DFT results

Crystal & Space group & Case & Theory & Remark & CBM effective mass [m0] & measured \\
\hline
Hf2SnS3Se3 & - & sheet & GLLB-SC & - & 0.39 & - \\
Cl$_{2}$KTl & P$\bar{3}$m1, no. 164 & - & PBE & - & 0.47 & - \\
O$_{2}$Si & Ima2, no. 46 & - & PBE & - & 2.41 & O2Si (amorphous): electron mass 0.5 m_e (film, tunnelling effective mass, thermally grown thin oxide, Fowler-Nordheim tunnelling) \\
ordered Ba$_{0.5}$Sr$_{0.5}$TiO$_{3}$ & Amm2, no. 38 & +0.75% uniaxial strain along [001] & LDA & - & 0.61 & - \\
AsCaISr & Pmm2, no. 25 & +0.5% biaxial strain in the (001) plane & r2SCAN & - & 0.31 & - \\
KLaO$_{2}$ & R$\bar{3}$m, no. 166 & +3.6% biaxial strain in the (10-10) plane & PBEsol+D3(BJ) & - & 0.81 & - \\
Ge$_{2}$O$_{5}$Sc$_{2}$ & P$\bar{3}$m1, no. 164 & - & rev-vdW-DF2 & - & 0.63 & - \\
ordered Ge$_{0.375}$Si$_{0.625}$ & Cm, no. 8 & -1.5% uniaxial strain along [100] & GFN1-xTB (tight binding) & doubtful: the gap is so narrow that the bands may be inverted & 0.29 & - \\